First-principles data

r²SCAN+rVV10 gives an unsupported (001) nanosheet comprising 8 cationic layers of t-Hf0.5Zr0.5O2 (P42/nmc) (indexed on a 3.6 × 3.6 × 5.2 Å cell, Hf and Zr in alternate planes, with 2 × (O replaced by 2 F) on each face per 26 Å² cell) (remark: not checked against measurements; it may have no barrier to the lower form; only metastable) an eff. coordination no., cation layer 7 from the higher-vacuum-level side of 6.9 and an eff. coordination no., cation layer 8 from the higher-vacuum-level side of 6.5.